{"compound": "YPtAu2", "space_group": "I-4m2", "system": "neutral Au vacancy (site 2 of 2), 36-atom cell, from the pure elements", "method": "r²SCAN+SOC", "remark": "doubtful: it includes the strain energy of another functional's geometry", "formation energy [eV]": 1.1}
{"compound": "MgScIr4Ga2", "space_group": "P4/mmm", "system": "neutral Vac(Mg), 32-atom cell, from the pure elements", "method": "MS1", "remark": "doubtful: it includes the strain energy of another functional's geometry", "formation energy [eV]": 3.2}
{"compound": "ZrTa5Mo6", "space_group": "C2/m", "system": "neutral Vac(Ta) (site 2 of 3), 24-atom cell, from the pure elements", "method": "r²SCAN+SOC", "remark": "doubtful: it includes the strain energy of another functional's geometry", "formation energy [eV]": 4.7}
{"compound": "Ca3PdGa3Ge2", "space_group": "P31m", "system": "neutral Pd(Ge), 54-atom cell, from the pure elements", "method": "r2SCAN", "formation energy [eV]": -0.3}
{"compound": "Cd2BiAsO6", "space_group": "Cmc2_1", "system": "neutral Cd(i), 40-atom cell, from the pure elements", "method": "r²SCAN+SOC", "remark": "doubtful: it includes the strain energy of another functional's geometry", "formation energy [eV]": 3.0}
{"compound": "WMo3S4Te4", "space_group": "Pmm2", "system": "neutral S vacancy (next to 3 Mo), 24-atom cell, from the pure elements", "method": "MACE-MPA-0 (machine-learned potential)", "remark": "doubtful: it includes the strain energy of another functional's geometry", "formation energy [eV]": 2.5}
{"compound": "Hf3C2Sb", "space_group": "P63/mmc", "system": "neutral Hf interstitial, 36-atom cell, from the pure elements", "method": "PET-OMat-S (machine-learned potential)", "remark": "doubtful: the cell, or its vacuum, may be too small for this result", "formation energy [eV]": 4.6}
{"compound": "Ru6CoCuAl8", "space_group": "P4/mmm", "system": "neutral Vac(Ru) (site 4 of 4), 32-atom cell, from the pure elements", "method": "PBEsol", "formation energy [eV]": 1.1}
{"compound": "La3SeS2", "space_group": "P-3m1", "system": "neutral Vac(La) (next to 6 S), 24-atom cell, from the pure elements", "method": "AM05", "remark": "doubtful: it includes the strain energy of another functional's geometry", "formation energy [eV]": 2.9}
{"compound": "ZrTi3CrC5", "space_group": "R3m", "system": "neutral Zr-on-Cr antisite, 40-atom cell, from the pure elements", "method": "PBEsol", "formation energy [eV]": -1.0}
{"compound": "Mg2Au4AgAl", "space_group": "R-3m", "system": "neutral Mg-on-Al antisite, 32-atom cell, from the pure elements", "method": "r²SCAN+SOC", "remark": "doubtful: it includes the strain energy of another functional's geometry", "formation energy [eV]": -0.3}
{"compound": "Y2GaSi2", "space_group": "P4/mbm", "system": "neutral Vac(Y), 30-atom cell, from the pure elements", "method": "OFR2", "remark": "doubtful: it includes the strain energy of another functional's geometry", "formation energy [eV]": 3.4}
{"compound": "Ca2Cu3Zn", "space_group": "Fmmm", "system": "neutral Vac(Zn), 36-atom cell, from the pure elements", "method": "BEEF-vdW", "remark": "doubtful: it includes the strain energy of another functional's geometry", "formation energy [eV]": 0.7}
{"compound": "Sr3VN3", "space_group": "Cmcm", "system": "neutral Va(Sr) (site 2 of 2), 28-atom cell, from the pure elements", "method": "r²SCAN+rVV10", "formation energy [eV]": 3.7}
{"compound": "ordered Hf0.5Zr0.5Fe2", "space_group": "F-43m", "system": "neutral Vac(Hf), 24-atom cell, from the pure elements", "method": "LDA", "remark": "doubtful: it includes the strain energy of another functional's geometry", "formation energy [eV]": 3.8}
{"compound": "ordered Sc4.5Al1.5N", "space_group": "P-3m1", "system": "neutral Vac(N), 28-atom cell, from the pure elements", "method": "r2SCAN", "formation energy [eV]": 5.0}
{"compound": "Mg3ZnSn2O8", "space_group": "Imm2", "system": "neutral Vac(O) (next to 2 Mg, 1 Sn and 1 Zn), 28-atom cell, from the pure elements", "method": "LDA", "remark": "doubtful: it includes the strain energy of another functional's geometry", "formation energy [eV]": 4.8}
{"compound": "ZrSnS2Te2", "space_group": "P-3m1", "system": "neutral Vac(Te), 24-atom cell, from the pure elements", "method": "rev-vdW-DF2", "formation energy [eV]": 0.0}
{"compound": "MgPbSSe", "space_group": "P-6m2", "system": "neutral Se-on-Pb antisite, 32-atom cell, from the pure elements", "method": "rSCAN", "remark": "doubtful: it includes the strain energy of another functional's geometry", "formation energy [eV]": 2.2}
{"compound": "InGa4P2As3", "space_group": "I-4m2", "system": "neutral P-on-Ga antisite (next to 4 As), 50-atom cell, from the pure elements", "method": "PBEsol", "remark": "doubtful", "formation energy [eV]": 2.3}
{"compound": "Ti2AlO", "space_group": "P6_3/mmc", "system": "neutral Ti(Al), 32-atom cell, from the pure elements", "method": "PBEsol", "formation energy [eV]": 0.3}
{"compound": "SrPt4B", "space_group": "P6/mmm", "system": "neutral Vac(Pt) (13-fold site), 36-atom cell, from the pure elements", "method": "HSE06", "remark": "doubtful: it includes the strain energy of another functional's geometry", "formation energy [eV]": 1.9}
{"compound": "MgTiPd14", "space_group": "P4/mmm", "system": "neutral Vac(Pd) (site 1 of 5), 32-atom cell, from the pure elements", "method": "PBEsol", "formation energy [eV]": 1.5}
{"compound": "Ca5InSi2", "space_group": "Fmmm", "system": "neutral Vac(Ca) (7-fold site), 32-atom cell, from the pure elements", "method": "PET-OMat-S (machine-learned potential)", "formation energy [eV]": 2.2}
{"compound": "SnSi5Ge6", "space_group": "P2", "system": "neutral Si vacancy (site 1 of 3), 24-atom cell, from the pure elements", "method": "PBEsol", "formation energy [eV]": 2.1}
{"compound": "Ca2N", "space_group": "R-3m", "system": "neutral O(i), 36-atom cell, N-rich", "method": "SOGGA", "remark": "doubtful: it includes the strain energy of another functional's geometry", "formation energy [eV]": -4.4}
{"compound": "Ca4ZnSn2", "space_group": "R-3m", "system": "neutral Sn(Zn), 28-atom cell, from the pure elements", "method": "PET-OMAD-S (machine-learned potential)", "formation energy [eV]": 0.0}
{"compound": "Ti4SiC2As", "space_group": "P-6m2", "system": "neutral Ti vacancy (site 1 of 2), 32-atom cell, from the pure elements", "method": "PET-OMat-S (machine-learned potential)", "formation energy [eV]": 4.2}
{"compound": "MgHfNi2Bi2", "space_group": "Fdd2", "system": "neutral Vac(Hf), 24-atom cell, from the pure elements", "method": "PBEsol", "formation energy [eV]": 2.3}
{"compound": "ordered Sc0.4Al0.6N", "space_group": "Imm2", "system": "neutral Vac(Al) (site 1 of 2), 50-atom cell, from the pure elements", "method": "SevenNet-0 (machine-learned potential)", "formation energy [eV]": 8.5}
{"compound": "Mg14AgIn", "space_group": "P4/mmm", "system": "neutral Mg vacancy (site 3 of 5), 32-atom cell, from the pure elements", "method": "r²SCAN+rVV10", "remark": "doubtful: it includes the strain energy of another functional's geometry", "formation energy [eV]": 0.8}
{"compound": "Sr2PdIn2Sn4", "space_group": "I4/mmm", "system": "neutral Pd interstitial, 36-atom cell, from the pure elements", "method": "LDA", "remark": "doubtful: it includes the strain energy of another functional's geometry", "formation energy [eV]": -0.4}